Simulation summary

orthorhombic SrBiSe₂F (Pmn2₁) was studied in HSE06 hybrid DFT, where its calculated band gap equals 1.03 eV.

cubic Y₃ZrO (Pm3̄m) was studied in r2SCAN meta-GGA, where its calculated band gap equals 0.00 eV.

spinel CdSc₂Se₄ was studied in DD-r2SCANH with spin-orbit coupling, where its calculated band gap equals 1.48 eV.

Within DD-r2SCANH, NaMgBO3 (C2/c) is found to have a calculated band gap of 8.12 eV.

rhombohedral ordered GeTe₀.₇₅Se₀.₂₅ (R3m) was studied in HSEsol, where its calculated band gap equals 0.35 eV.

Within G0W0 with spin-orbit coupling, tetragonal ordered MgSe₀.₂S₀.₈ (I4/mmm) is found to have a calculated band gap of 4.42 eV.

Within r2SCAN+U, triclinic SnV₃O₈ (P1) is found to have a calculated band gap of 0.95 eV.

Within DD-r2SCANH with spin-orbit coupling, orthorhombic ordered MgTe₀.₇₅Se₀.₂₅ (Pmm2) is found to have a calculated band gap of 3.50 eV.